{"compound": "clean NiSi(010) surface (indexed in Pnma with b as the shortest axis)", "system": "Al atom (bonded to 3 Cl, and to Si of the surface) of intact adsorbed AlCl3, 0.89 nm⁻² coverage", "method": "r2SCAN+rVV10", "remark": "the thin slab distorts; the surface is metastable, as it has a lower form", "shortest Al–Cl bond length [Å]": 2.10, "largest bonded Al–Cl distance [Å]": 2.31, "Al(adsorbate)-Si(surface) bond distance [Å]": 2.46, "height z (z = 0 at the top heavy atom of the adsorbate-free surface) [Å]": 2.3}
{"compound": "bare (0001)-oriented cobalt surface", "system": "surface Co atom (bonded to 9 Co, and to O of the adsorbate; 0.1 Å above the adsorbate-free surface's top heavy atom; one of 3 alike) beside reacted MoO2Cl2 (split into ClMoO2 (on Co) and Cl (on Co)), 1.19 nm⁻² coverage", "method": "PBEsol ΔSCF on r2SCAN+rVV10 geometries", "remark": "its lab check passed, but had no case like this; its calibration, in a metal, may not carry over; other products may be lower; about the mean of a spin-split line", "Co 2p3/2 binding energy (referenced to the Fermi level, calibrated to one measured line) [eV]": 778.11}